Calculated properties

1. reaction 3 MoO2Br2(g) + 4 N2H4(g) → Mo(s) + 2 MoOBr3(g) + 4 H2(g) + 4 N2(g) + 4 H2O(g): ωB97M-V with measured sublimation enthalpies (remark: this method missed its lab check) enthalpy of reaction at 298 K -4.98 eV
2. reaction 1/2 [ScCl3]2(g) + 5/4 Si2H6(g) → ScSi(s) + 3/2 SiCl2(g) + 15/4 H2(g): ωB97M-V with measured sublimation enthalpies and rev-vdW-DF2's formation energy of the solid (remark: this method missed its lab check) enthalpy of reaction at 298 K 2.75 eV
3. reaction Pt(CH3)2(CO)2(g) + 3/2 N2H4(g) → Pt(s) + 2 CO(g) + 2 H2(g) + 3/2 N2(g) + 2 CH4(g): ωB97M(2) with measured sublimation enthalpies (remark: the same calculation in ωB97M-V missed its lab check) enthalpy of reaction at 298 K -2.72 eV
4. the reaction Mo(N(CH3)2)4(g) + 2 SiH4(g) → MoSi2(s) + 4 HN(CH3)2(g) + 2 H2(g): ωB97M-V with measured sublimation enthalpies and rev-vdW-DF2's formation energy of the solid (remark: this method missed its lab check) enthalpy of reaction at 298 K -4.16 eV
5. reaction Ir(CH2CHCHCH2)Cp(g) + 31/10 N2H4(g) → Ir(s) + 31/5 HCN(g) + 3 H2(g) + 14/5 CH4(g): ωB97M-V with measured sublimation enthalpies (remark: this method missed its lab check) enthalpy of reaction at 298 K 1.17 eV
6. the reaction Ni(CO)4(g) + 4 H2O2(g) → Ni(s) + 4 CO2(g) + 4 H2O(g): ωB97M-V with measured sublimation enthalpies (remark: this method missed its lab check) enthalpy of reaction at 298 K -15.21 eV
7. deposition reaction TiI4 + 3 Si2H6 → TiSi2 + SiI4 + 3 H2 + 3 SiH4 (solid TiSi2, all other species gaseous): CCSD(T) with measured sublimation enthalpies and rev-vdW-DF2's formation energy of the solid enthalpy of reaction at 298 K -1.26 eV
8. reaction Ru(CH2CHCHCH2)(PhEt)(g) → Ru(s) + cyclo[C(CHCH2)CHCHCHCHCH](g) + 2 C2H4(g), PhEt: ethylbenzene: ωB97M(2) with measured sublimation enthalpies (remark: the same calculation in ωB97M-V missed its lab check) enthalpy of reaction at 298 K 1.07 eV
9. reaction Cu(hfac)(cod)(g) + 5/2 H2(g) + 4 O2(g) → Cu(s) + cod(g) + 5 CO2(g) + 6 HF(g), cod: 1,5-cyclooctadiene, hfac: hexafluoroacetylacetonate: ωB97M-V with measured sublimation enthalpies (remark: this method missed its lab check) enthalpy of reaction at 298 K -19.89 eV
10. reaction 2 WOCl4(g) → W(s) + WO2Cl2(g) + 3 Cl2(g): ωB97M(2) with measured sublimation enthalpies (remark: the same calculation in ωB97M-V missed its lab check) enthalpy of reaction at 298 K 7.19 eV
11. reaction 5 Ti(N(CH3)2)4(g) + 3 SiH3N(CH3)2(g) → Ti5Si3(s) + 23 CH3NCH2(g) + 16 H2(g): CCSD(T) with measured sublimation enthalpies and rev-vdW-DF2's formation energy of the solid enthalpy of reaction at 298 K 26.88 eV
12. the reaction Ru(acac)3(g) + 7 AlH3(N(CH3)3)(g) → RuAl6(s) + AlH2(acac)(g) + 7 N(CH3)3(g) + 2 CH3CHCH2(g) + 4 CO(g) + 21/2 H2(g), acac: acetylacetonate: ωB97M(2) with measured sublimation enthalpies and rev-vdW-DF2's formation energy of the solid (remark: the same calculation in ωB97M-V missed its lab check) enthalpy of reaction at 298 K 0.76 eV
13. reaction Rh(CH2CHCHCH2)Cp(g) + 47/6 O3(g) → Rh(s) + 9 CO2(g) + 11/2 H2O(g): ωB97M(2) with measured sublimation enthalpies (remark: the same calculation in ωB97M-V missed its lab check) enthalpy of reaction at 298 K -66.46 eV
14. reaction 2 NiCp(NO)(g) + 3 Al(CH3)3(g) + 21/2 H2(g) → Ni2Al3(s) + 2 CpH(g) + 9 CH4(g) + 2 NH3(g) + 2 H2O(g): ωB97M(2) with measured sublimation enthalpies and rev-vdW-DF2's formation energy of the solid (remark: the same calculation in ωB97M-V missed its lab check) enthalpy of reaction at 298 K -13.63 eV
15. the reaction NiCp(NO)(g) + 5/2 SiH2I2(g) → NiSi(s) + cyclo[CH(SiI3)CHCHCHCH](g) + 1/2 SiI2(g) + 1/2 I2(g) + NH3(g) + H2O(g): ωB97M-V with measured sublimation enthalpies and rev-vdW-DF2's formation energy of the solid (remark: this method missed its lab check) enthalpy of reaction at 298 K -4.55 eV
16. the reaction Co(iPr-amd)2(g) + 12 HCOOH(g) → Co(s) + 4 HCN(g) + 24 CO(g) + 27 H2(g), iPr-amd: N,N'-diisopropylacetamidinate: ωB97M(2) with measured sublimation enthalpies (remark: the same calculation in ωB97M-V missed its lab check) enthalpy of reaction at 298 K 27.14 eV
17. overall deposition reaction Al(C2H5)3(g) + 12 Ti(CH3)Cl3(g) → Ti3Al(s) + 9 TiCl4(g) + 9 C2H2(g) + 33/2 H2(g): ωB97M(2) with measured sublimation enthalpies and rev-vdW-DF2's formation energy of the solid (remark: the same calculation in ωB97M-V missed its lab check) enthalpy of reaction at 298 K 23.25 eV
18. overall reaction 5 MoCl4(g) + 32 SiHCl3(g) ⟶ Mo5Si3(s) + 29 SiCl4(g) + 16 H2(g): ωB97M(2) with measured sublimation enthalpies and rev-vdW-DF2's formation energy of the solid (remark: the same calculation in ωB97M-V missed its lab check) enthalpy of reaction at 298 K -19.92 eV
19. the reaction Ni(iPr-amd)2(g) + 4 SiH3Cl(g) → NiSi2(s) + 2 CH3CH(CH3)NCHCH3(g) + 2 SiCl2(g) + 2 CH3CN(g) + C2H2(g) + 8 H2(g), iPr-amd: N,N'-diisopropylacetamidinate: ωB97M(2) with measured sublimation enthalpies and rev-vdW-DF2's formation energy of the solid (remark: the same calculation in ωB97M-V missed its lab check) enthalpy of reaction at 298 K 6.03 eV
20. reaction Nb(CH3O)5(g) + 2 SiH2I2(g) → NbSi2(s) + 5 HCHO(g) + 5/2 H2(g) + 4 HI(g): ωB97M-V with measured sublimation enthalpies and rev-vdW-DF2's formation energy of the solid (remark: this method missed its lab check) enthalpy of reaction at 298 K 8.10 eV